{"formula": "Al(hfac)(CH3) adsorbed on Rh(100)", "case": "hfac: hexafluoroacetylacetonate", "xc": "rev-vdW-DF2", "nearest surface Rh distance from adsorbate Al [Å]": 2.59, "nearest surface Rh distance from adsorbate O [Å]": 2.17, "nearest surface Rh distance from adsorbate C [Å]": 2.10, "aluminum–carbon bond length in the adsorbate [Å]": 1.95, "aluminum–oxygen bond length in the adsorbate [Å]": 1.86, "oxygen–carbon bond length in the adsorbate [Å]": 1.38}